{"formula": "PdHf2", "sg": "I4/mmm", "xc": "GGA-PBE", "modulus of rigidity [GPa]": 55, "Young's modulus of elasticity [GPa]": 146}
{"formula": "TiSnS3", "sg": "Pnma", "xc": "PBEsol, Reuss's bound at 300 K", "BR (300 K, PBEsol) [GPa]": 30}
{"formula": "Mn2O5As", "sg": "C2/c", "xc": "r²SCAN", "magnetic moment per atom [μB per atom]": 0.00}
{"formula": "ThCr2Si2-type Zn2BaP2", "xc": "TASK", "calculated Eg,dir^TASK − Eg,fund^TASK [eV]": 0.55}